First-principles data

formula	theory	remark	hopping diffusion barrier in the easiest direction [eV]	barrier for exchange with a surface atom [eV]
lone Mo adatom on the Ga-alloyed Cu(100) surface, with Ga in 25% of top-layer sites	RPBE	not checked against measurements; the adatom is metastable, as it's lower once it enters or rearranges the surface; the added element's arrangement is assumed	0.471	0.435